orthorhombic GaB<sub>3</sub>N<sub>4</sub> (Imm2), at 8 gigapascals by r2SCAN+D3(BJ) => longest distance from B to its first shell of neighbours 1.571 Å, change in volume -12.98 %
MnB4 (Pnnm), +1.5% uniaxial strain along [100] by DFT-r2SCAN => longest distance from B to its first shell of neighbours 2.152 Å, mean transverse strain -0.190 %
CrB-type NbB (Cmcm), +2.25% isotropic strain within the (001) plane by DFT-r2SCAN => longest distance from B to its first shell of neighbours 1.860 Å, strain normal to the (001) plane -1.154 %